c-indium oxide, S-for-O substitution, spin magnetic moments of 0 and 1 μB in charge states +6 and +5, respectively by r²SCAN (remark: it has rearranged away from the named sites; the same atoms are lower as another defect; one charge is never the lowest (negative U); an unsure charge correction; one vibration describes it poorly; the host also self-traps holes; from an extrapolated curve; such barriers missed their lab check, and real ones can be far lower) -> classical hole trapping barrier from configuration-coordinate potential energy curves, defect charge +5 before capture 0.93 eV, Marcus barrier for hole capture in charge state +5 0.40 eV
gas-phase proton-transfer reaction Ir(CH2CHCH2)(CO)3 + HCl → IrCl(CO)3 + CH3CHCH2 by transition-state theory with Eckart tunneling on PW6B95-D3(BJ)//ωB97X-D3(BJ) (remark: the same calculation in ωB97M-V missed its lab check on rates; part of the path wasn't followed, so the barrier may be higher) -> decadic logarithm of the reaction rate constant in cm³ per molecule per second at 100 °C in the high-pressure limit -19.2, decadic logarithm of the reaction rate constant in cm³ per molecule per second at 200 °C in the high-pressure limit -18.0, decadic logarithm of the reaction rate constant in cm³ per molecule per second at 300 °C in the high-pressure limit -17.1, decadic logarithm of the reaction rate constant in cm³ per molecule per second at 400 °C in the high-pressure limit -16.5
oxidative reaction of H2O2 with the Si–H bond of Si(GeH3)(OH)2–H (a molecular model of SiGe) in aqueous medium, with 3 extra water molecules treated explicitly, 1 mol L⁻¹ etchant, oxidation via a multistep mechanism by r²SCAN-D4/SMD//B3LYP-D4 (remark: this method missed its lab check) -> Gibbs free energy of activation ΔG‡ at 25 °C for the greatest climb from the reactants or any previously reached minimum 62.7 kJ mol⁻¹, log10(k_Eyring/s⁻¹) per bond at 25 °C with 1 mol/L etchant 1.8
an intermediate of the gas-phase ligand exchange Al(CH3)2Cl + AlCl3 → Al(CH3)Cl2 + Al(CH3)Cl2, singlet, with both the old and the new bonds by r²SCAN-D4//ωB97X-D3(BJ) (remark: not checked against measurements) -> enthalpy change from the free reactants at 298 K -111.7 kJ mol⁻¹
wurtzite Al0.67Sc0.33N with B on 12.5% of the cation sites, stress-free, one quasi-random Al26Sc16B6N48 cell by PBEsol -> clamped static relative permittivity perpendicular to the c axis 11.26, static dielectric tensor component ε33 at fixed strain 18.17
Mo(110) (clean) vs. a-SiO2 (4.1 OH nm⁻²), initial uptake of triethylaluminium after the inhibitor (dimethylamino)trimethylsilane (100 Pa; a full layer wherever it stays), P_prec = 10 Pa by transition-state theory on r²SCAN+rVV10 (no better than guessing on published processes) (remark: this method missed its lab check on sticking probabilities; first steps on ideal surfaces, not a film's selectivity; one patch of a glass that a learned potential made; the slab has a lower form; this approach missed its lab check on selectivity; uptake on Mo(110) may be too high; uptake on SiO2 may be too high) -> log10 of the uptake rate ratio of Mo(110) to SiO2 at 150 °C 19.2, log10 of the uptake rate ratio of Mo(110) to SiO2 at 250 °C 17.0
reaction Ru(cymene)(chd)* → Ru(cyclo[C(CH(CH3)2)CHCHC(CH2)CHCH])(chd)* + H* on Ru(0001) precovered with 0.6 cymene per nm², 1.59 nm² cell, chd: 1,3-cyclohexadiene, cymene: p-cymene by rev-vdW-DF2 (remark: this method missed its lab check on clean surfaces' barriers) -> activation energy (Ea) relative to the adsorbed reactant state 0.44 eV, coverage-induced shift of the transition-state energy from its clean-surface value, both relative to the gas phase 0.43 eV
TiN(111) with a full O layer on the sites of the next N layer and one third of the O terminated by H, versus amorphous HfO2 (6.7 OH/nm²), initial uptake of tetrakis(dimethylamido)hafnium after the inhibitor butanethiol (100 Pa; a full layer wherever it stays), P_prec = 10 Pa by transition-state theory on r²SCAN+rVV10 (no better than guessing on published processes) (remark: this method missed its lab check on sticking probabilities; first steps on ideal surfaces, not a film's selectivity; one patch of a glass that a learned potential made; the limits are for a further step that takes 1 s or no time; this approach missed its lab check on selectivity; uptake on HfO2 may be too low; uptake on oxidised TiN is rough) -> lower limit of log10 of the uptake rate on oxidised TiN over that on HfO2 at 150 °C 0.0, lower limit of log10 of the uptake rate on oxidised TiN over that on HfO2 at 250 °C 0.0, upper end of the estimated range of log10 of the oxidized TiN to HfO2 uptake rate ratio at 150 °C 4.4, upper end of the estimated range of log10 of the oxidized TiN to HfO2 uptake rate ratio at 250 °C 5.7
OH⁻ attack on a Hf(OH)3-OHf(OH)3 cluster representing HfO2 with Hf–O bond rupture in aqueous medium, hydrolytic pathway, 1 M etchant, 3 added explicit waters by ωB97M-V/SMD//B3LYP-D4 (remark: this method missed its lab check; the change with temperature is unreliable; the metal has fewer neighbors than in many solids, so may react far more easily than its film; the metal may hold too few waters; ωB97M-V's barriers on metals are below measured ones; forms with a further bridge, which can be much lower, were left out) -> Gibbs free energy of activation ΔG‡ at 80 °C for the greatest climb from the reactants or any previously reached minimum 56.5 kJ mol⁻¹, log10(k_Eyring/s⁻¹) per bond at 80 °C with 1 mol/L etchant 4.5
gas-phase dissociation ZnEt(NCO) → ZnEt + NCO by CCSD(T)//ωB97X-D3(BJ) (remark: not checked against measurements) -> dissociation energy at 0 K 4.71 eV
solid Ti(C6H6NO)2(NMe2)2 (C6H6NO has SMILES Cc1cccc([O-])n1), molecular crystal, space group P-1, 2 formula units per primitive cell by rev-vdW-DF2 -> average length of the Ti–O bonds 2.031 Å, average length of the Ti–N bonds 2.095 Å, nearest C–H distance between neighboring molecules 2.54 Å, nearest O–H distance between neighboring molecules 2.46 Å, closest approach of hydrogen atoms in different molecules 2.26 Å
Σ5 (310)[001] symmetric tilt coincidence-site-lattice boundary in CsCl-type NiAl with Ta occupying the Ni site, Ni substitutional site, 1.2 Å off the boundary plane, 1 solute/0.78 nm² by r²SCAN (remark: not checked against measurements) -> impurity segregation energy with respect to a substitutional lattice site in bulk NiAl (negative if bound) -1.66 eV
NiAs-type IrSn by r²SCAN + Boltzmann transport (remark: this method missed its lab check) -> phonon-limited electron mean free path at 295 K along the a axis, calculated as ρλ divided by the phonon-limited resistivity 12.7 nm, electron mean free path λ along c at 295 K, from the ρλ product and the phonon-limited resistivity 8.51 nm, electron mean free path along [100], weighted by contribution to the current, at 295 K 13.4 nm, current-weighted electron mean free path along the c axis at 295 K 10.6 nm
the gas-phase reaction TiMe(NMe2)3 → TiMe(NMe2)2 + NMe2 by PBE0-D3(BJ) (remark: not checked against measurements) -> DH_298 (bond dissociation enthalpy) 325.3 kJ mol⁻¹, reaction entropy change at 298 K, 1 bar 214 J/(mol K)
non-crystalline In–Ga–Zn oxide with [In]:[Ga]:[Zn] = 2:1:1, Ga atom (bonded to 5 O; 3.41 Å from the defect) at interstitial H (charge -1; as H on metal; nearest metals In at 1.7 Å, In at 2.1 Å, Zn at 2.5 Å, In at 3.2 Å and In at 3.4 Å) by r²SCAN (remark: such values missed their lab check; a learned potential made the glass; usually not the lowest form at this charge; includes a lasting rearrangement of the glass) -> gallium-71 quadrupolar coupling C_Q -13.9 MHz, quadrupolar asymmetry parameter ηQ 0.32
the gas-phase dissociation AlMe(OH)2 → Al(OH)2 + CH3 by CCSD(T)//ωB97X-D3(BJ) (remark: not checked against measurements) -> dissociation energy at 0 K 3.60 eV
F atom loss from gaseous RuH2F to form RuH2 by PBE0-D3(BJ)//ωB97X-D3(BJ) (remark: not checked against measurements; a species has a lower, rearranged form) -> dissociation energy at 0 K 4.06 eV
pair of neutral K and La atoms in vacuum, lowest state found, referenced to the free atoms by scalar-relativistic PBE0 (remark: not checked against measurements) -> interaction energy at a separation of 0.6 Å 1019.7 eV, interaction energy at a separation of 0.7 Å 611.1 eV, interaction energy at a separation of 0.8 Å 392.3 eV, interaction energy at a separation of 0.9 Å 264.0 eV, interaction energy at a separation of 1 Å 181.3 eV, interaction energy at a separation of 1.1 Å 123.6 eV
gas-phase ligand exchange Ru(Me-amd)2(CO)2 + BH3 → RuH(Me-amd)(CO)2 + BH2N(C(CH3)(NCH3))(CH3), Me-amd: N,N'-dimethylacetamidinate by ωB97X-D3(BJ) -> length of the newly formed B–N bond in the second product 1.60 Å, Mayer bond order between the newly bonded B and N atoms in the second product 1.62, q(B) (Hirshfeld, second product) 0.03 e
monoclinic zirconia, Ru-for-Zr substitution, spin magnetic moments of 0 and 1 μB in charge states -2 and -3, respectively by r²SCAN (remark: a lower electronic state was found; one charge is never the lowest (negative U); one vibration describes it poorly; one charge would lose its carrier to a band; the host also self-traps holes; from an extrapolated curve; such barriers missed their lab check, and real ones can be far lower) -> Marcus barrier for hole capture in charge state -3 0.51 eV
bare TiN(100), reaction MoOF4 → MoOF3* + F* at a full inhibitor layer of aniline (bound by aniline → C6H6N* + ½ H2; 4.5 per nm²), 1.78 nm² cell, gas at 10 Pa by transition-state theory on optB88-vdW//r²SCAN+rVV10 (remark: not checked against measurements; from a constrained structure, not a true saddle; the inhibitors move aside, over an unknown barrier; the top may be a constrained point on the way into the layer; with estimated vibrations) -> log10 of the reactive sticking probability at 400 °C -8.2
Ti diffusion in bulk bcc W by r²SCAN (remark: this method missed its lab check) -> migration energy of the Ti–vacancy pair on W sites 1.97 eV
C at the coincidence interface of Rh(111) with two sheets of graphene, most stable interstitial site, one solute atom per 0.81 nm², matched at 13:16 surface cells, rotated by 13.9°, graphene strained by -1.6% and -1.6% by r²SCAN+rVV10 (remark: not checked against measurements; an idealized interface, with no sites tried inside the graphene) -> energy change on moving the solute from an interstitial site in bulk Rh to the segregation site -0.46 eV
BH2* on B-precovered Rh(111), 23.8 B nm⁻², supercell area of 1.01 nm² by r²SCAN+rVV10//rev-vdW-DF2 (remark: the same calculation in rev-vdW-DF2 missed its lab check on clean surfaces; the surface itself rearranges; the layer rearranges into a lower form than its reference; an adsorbed state may be short-lived; the layer has a lower arrangement that the search missed; the slab's lower magnetic state isn't used) -> ΔEf [BH3(g)/H2(g) reference] -1.45 eV, change in adsorbate binding energy from the clean surface (positive = weakened, negative = strengthened) 1.08 eV
gas-phase dissociative ionization e⁻ + InMe(iPr) → In(iPr) + CH3⁺ + 2 e⁻ by ωB97M-V//ωB97X-D3(BJ) (remark: not checked against measurements) -> Eth (thermochemical, 0 K) 10.92 eV
bare α-Al2O3(0001), Cl atom (bonded to Al, and to Al of the surface; one of 3 alike) of intact adsorbed AlCl3, coverage 0.73 per nm² by r²SCAN ΔSCF on r²SCAN+rVV10 geometries (remark: not checked against measurements) -> Cl 2p3/2 XPS chemical shift referenced to the Cl atom bonded to Al in the free AlCl3 molecule -1.44 eV, initial-state contribution to the Cl 2p3/2 core-level shift relative to Cl bonded to Al in gas-phase AlCl3 -0.32 eV, final-state term of ΔBE(Cl 2p3/2) vs. gas-phase AlCl3 (reference Cl bonded to Al) -1.12 eV
first intermediate in the aqueous cleavage of the Si-O bond of Si(OSi(OH)3)(OH)2-OSi(OH)3 (a cluster model of SiO2) by HF with H3O⁺, 3 further explicit waters, etchant at 1 mol/L, its parts already together, associative path; at this point: adduct by B3LYP-D4/C-PCM -> distance between the central Si and the leaving O 1.643 Å, new Si–F bond length 1.705 Å, angle θ between the newly formed bond and the bond to the leaving group (LG) 93 degrees
one Cd atom on free-standing pristine monolayer 1H-MoSe2 by r²SCAN+rVV10 (remark: not checked against measurements) -> barrier to cross the sheet from its landing position 5.13 eV
formation of RhH(Me-amd)(NH2)(CO)2 from Rh(Me-amd)(CO)2 and NH3 by gas-phase oxidative addition, Me-amd: N,N'-dimethylacetamidinate by PW6B95-D3(BJ)//ωB97X-D3(BJ) (remark: the same calculation in ωB97M-V missed its lab check on activation energies) -> enthalpy barrier at 298 K with respect to the free reactants on the singlet potential energy surface 182.0 kJ mol⁻¹
the gas-phase reaction ReCp(CO)2(N2) → ReCp(CO)2 + N2 by a collision-limit estimate on ωB97M(2)//PBE0-D3(BJ) (remark: not checked against measurements) -> upper limit of log10 k∞ (k∞ in s⁻¹) at 200 °C 1.0, upper limit of log10 k∞ (k∞ in s⁻¹) at 300 °C 3.9, upper limit of log10 k∞ (k∞ in s⁻¹) at 400 °C 5.9
Ga–N bond cleavage in Ga(OH)2(H2O)-NHGa(OH)2(H2O) (a cluster model of GaN) by HBr in aqueous solution, reactants plus 3 explicit H2O, preformed etchant complex conc. 1 M, incoming group attaches to the metal first by r²SCAN-D4/SMD//B3LYP-D4 (remark: this method missed its lab check; includes the metal's uptake of water; the metal may hold too few waters; forms with a further bridge, which can be much lower, were left out) -> G_rel of the reactant complex (RC) at 25 °C, with the infinitely separated reactants set to zero -30.1 kJ mol⁻¹, first transition-state free energy referenced to the reactants at infinite separation (gallium–bromine bond formation, 25 °C) -15.4 kJ mol⁻¹, Gibbs free energy of the intermediate (bond intact, new non-water ligand on the metal) relative to the separated reactants at 25 °C -47.3 kJ mol⁻¹, Gibbs free energy of TS2 (Ga–N bond cleavage) relative to the separated reactants at 25 °C 9.9 kJ mol⁻¹, Gibbs energy ΔG of the post-reactive complex relative to the reactants at infinite separation (25 °C) -64.9 kJ mol⁻¹
non-crystalline In–Ga–Zn oxide with [In]:[Ga]:[Zn] = 4:1:1, In atom (bonded to 5 O; to 6 O without the defect; 2.19 Å from the defect) at an O vacancy (charge 0; the missing O was bonded to 4 In; nearest metals In at 1.6 Å, In at 2.0 Å, In at 2.2 Å, In at 2.6 Å and Ga at 3.7 Å) by LAK on r²SCAN geometries (remark: such values missed their lab check, which had only other elements; a learned potential made the glass; it may ionize in a larger cell) -> C_Q (e²qQ/h) of ¹¹⁵In 90 MHz